## Ga<sub>3</sub>Cu<sub>2</sub>La [P6/mmm, no. 191], Sn atom occupying a Ga lattice site (Sn<sub>Ga</sub>), substituted fraction x = 1/18
PET-MAD-S 1.6 (machine-learned potential) results
ΔE<sub>sub</sub>: 0.57 eV

## chalcopyrite AlAgTe<sub>2</sub>, Fe atom occupying an Al lattice site (Fe<sub>Al</sub>), substituted fraction x = 1/8
PBEsol results
ΔE<sub>sub</sub>: 1.92 eV

## GaAuZr<sub>6</sub> [Pm-3, no. 200], Zn atom occupying a Ga lattice site (Zn<sub>Ga</sub>), substituted fraction x = 1/4
HSE06 results
ΔE<sub>sub</sub>: 0.99 eV

## MgB7 [C2/m], Sb substituting for Mg (12-fold site), 1 in 8
r2SCAN+rVV10 results
ΔE<sub>sub</sub>: 7.40 eV

## PdZrSi [P31m, no. 157], Al atom occupying a Si lattice site (Al<sub>Si</sub>) (next to 6 Pd and 3 Zr), substituted fraction x = 1/9
r2SCAN results
ΔE<sub>sub</sub>: 0.49 eV

## SnNb<sub>6</sub>S<sub>8</sub> [P-3, no. 147], I atom occupying a S lattice site (I<sub>S</sub>) (6-fold site), substituted fraction x = 1/16
r2SCAN results
ΔE<sub>sub</sub>: 3.60 eV

## NbSnS2Se2 [P-3m1], Al substituting for Sn, 1 in 4
r2SCAN+D3(BJ) results
ΔE<sub>sub</sub>: -1.50 eV

## Ti10Ge7 [P-31m], Mn substituting for Ti (site 2 of 3), 1 in 20
HSE06 results
ΔE<sub>sub</sub>: 1.05 eV

## Ti2Sn [P63/mmc], Hf substituting for Ti (14-fold site), 1 in 24
r2SCAN+SOC results
remark: doubtful: it includes the strain energy of another functional's geometry
ΔE<sub>sub</sub>: 0.03 eV

## MgLa2GeO6 [R-3], Al substituting for Ge, 1 in 4
SevenNet-l3i5+D3(BJ) (machine-learned potential) results
ΔE<sub>sub</sub>: -2.02 eV

## Ni<sub>5</sub>Fe [Amm2, no. 38], Au atom occupying a Fe lattice site (Au<sub>Fe</sub>), substituted fraction x = 1/6
r2SCAN+rVV10 results
ΔE<sub>sub</sub>: 1.16 eV

## hexagonal LiO, Re atom occupying a Li lattice site (Re<sub>Li</sub>) (site 1 of 2), substituted fraction x = 1/16
PBEsol results
remark: doubtful: two programs disagree under PBEsol
ΔE<sub>sub</sub>: -3.71 eV

## In2Ga2As3Sb [Fmm2], Ge substituting for Sb, 1 in 4
HSE06 results
remark: doubtful: it includes the strain energy of another functional's geometry
ΔE<sub>sub</sub>: 1.14 eV

## ordered Mg<sub>0.4</sub>Cd<sub>0.4</sub>Hg<sub>0.2</sub>Te [Cm, no. 8], P atom occupying a Te lattice site (P<sub>Te</sub>) (next to 2 Hg and 2 Mg), substituted fraction x = 1/15
r2SCAN results
ΔE<sub>sub</sub>: 1.69 eV

## ordered Cd<sub>0.25</sub>Zn<sub>0.75</sub>S<sub>0.75</sub>Se<sub>0.25</sub> [P3m1, no. 156], Mg atom occupying a Cd lattice site (Mg<sub>Cd</sub>) (next to 4 S), substituted fraction x = 1/8
r2SCAN+D3(BJ)-ATM results
ΔE<sub>sub</sub>: -1.81 eV

## Rb2AgBr3 [Pnma], Hg substituting for Ag, 1 in 8
r2SCAN results
remark: doubtful: a missing or small moment may come from starting with too little spin, or none
ΔE<sub>sub</sub>: 0.94 eV

## Cu<sub>2</sub>SrGeSe<sub>4</sub> [Ama2, no. 40], B atom occupying a Ge lattice site (B<sub>Ge</sub>), substituted fraction x = 1/4
HSE06 results
ΔE<sub>sub</sub>: 1.48 eV

## C15 Cr<sub>2</sub>Nb, Ta atom occupying a Cr lattice site (Ta<sub>Cr</sub>), substituted fraction x = 1/16
SCAN results
remark: doubtful: it includes the strain energy of another functional's geometry
ΔE<sub>sub</sub>: 0.24 eV

## stannite SnCdCu<sub>2</sub>Te<sub>4</sub>, Si atom occupying a Cd lattice site (Si<sub>Cd</sub>), substituted fraction x = 1/4
r2SCAN+D3(BJ) results
remark: doubtful
ΔE<sub>sub</sub>: 2.08 eV

## Pt<sub>12</sub>Mg<sub>3</sub>Ge [P4/mmm, no. 123], Cd atom occupying a Mg lattice site (Cd<sub>Mg</sub>) (site 1 of 2), substituted fraction x = 1/6
PBEsol results
ΔE<sub>sub</sub>: 1.61 eV

## SnIn<sub>2</sub>ZnO<sub>6</sub> [R3, no. 146], Bi atom occupying a Sn lattice site (Bi<sub>Sn</sub>), substituted fraction x = 1/7
LDA results
remark: doubtful: it includes the strain energy of another functional's geometry
ΔE<sub>sub</sub>: 2.64 eV

## Ga<sub>3</sub>NiLa [I4mm, no. 107], Y atom occupying a La lattice site (Y<sub>La</sub>), substituted fraction x = 1/5
r2SCAN results
ΔE<sub>sub</sub>: 0.20 eV

## AgTi<sub>2</sub> [I4/mmm, no. 139], Ga atom occupying a Ti lattice site (Ga<sub>Ti</sub>), substituted fraction x = 1/18
r2SCAN results
ΔE<sub>sub</sub>: -0.53 eV

## vacancy-ordered double perovskite PtRb<sub>2</sub>Cl<sub>6</sub> [Fm-3m, no. 225], Cs atom occupying a Rb lattice site (Cs<sub>Rb</sub>), substituted fraction x = 1/8
HSE06 results
remark: doubtful: it includes the strain energy of another functional's geometry
ΔE<sub>sub</sub>: -0.12 eV

## purple plague (AuAl2) [Fm-3m], Ge substituting for Au, 1 in 8
PBEsol results
ΔE<sub>sub</sub>: 1.48 eV

## chalcopyrite CuBSe<sub>2</sub> [I-42d, no. 122], P atom occupying a Cu lattice site (P<sub>Cu</sub>), substituted fraction x = 1/8
LDA results
remark: doubtful: it includes the strain energy of another functional's geometry
ΔE<sub>sub</sub>: 2.84 eV

## α-MoB<sub>2</sub>, Cl atom occupying a B lattice site (Cl<sub>B</sub>), substituted fraction x = 1/16
WC results
remark: doubtful: it includes the strain energy of another functional's geometry
ΔE<sub>sub</sub>: 4.87 eV

## NiYP<sub>2</sub> [I-4m2, no. 119], As atom occupying a P lattice site (As<sub>P</sub>), substituted fraction x = 1/18
GAM results
ΔE<sub>sub</sub>: 0.56 eV

## TiSi<sub>2</sub> [P3<sub>2</sub>12, no. 153], Cr atom occupying a Si lattice site (Cr<sub>Si</sub>), substituted fraction x = 1/18
r2SCAN results
ΔE<sub>sub</sub>: 2.17 eV

## Al<sub>6</sub>ZrSc<sub>2</sub> [P6/mmm, no. 191], Ti atom occupying a Zr lattice site (Ti<sub>Zr</sub>), substituted fraction x = 1/6
r2SCAN results
ΔE<sub>sub</sub>: 0.62 eV

## CuTi<sub>3</sub> [Pm-3m, no. 221], Ta atom occupying a Ti lattice site (Ta<sub>Ti</sub>), substituted fraction x = 1/24
r2SCAN results
ΔE<sub>sub</sub>: 0.11 eV

## tetragonal WBaO<sub>4</sub>, Bi atom occupying a W lattice site (Bi<sub>W</sub>), substituted fraction x = 1/4
PBEsol results
ΔE<sub>sub</sub>: 8.78 eV